DFT results

Crystal; Space group; Case; Theory; Result
Ag9Ga2Sn; #147; neutral Sn antisite on the Ga site (SnGa), 36-site supercell, all Δμ = 0 relative to the elemental phases; MACE-MPA-0 (machine-learned potential); formation energy 0.04 eV
Ca2WMoO8; C2; Y substituting for Ca (site 1 of 2), 1 in 4; DFT (r2SCAN); "total spin moment ms of the cell 1 Bohr magnetons; maximum spin magnetic moment on a single atom 0.368 Bohr magnetons"
B2 AlCo; #221; neutral Al vacancy (VAl), 32-atom host supercell; DFT-LDA; density of states within about 0.4 eV of the Fermi energy 0.423 states/eV per atom
Al3N2P; #156; -; DFT (PBE); density of states within about 0.4 eV of the Fermi energy 0.055 states/eV per atom